First-principles data

* Zn2Al (space group P-3m1), slab: large: r2SCAN adsorption energy of Cl by r2SCAN -0.93 eV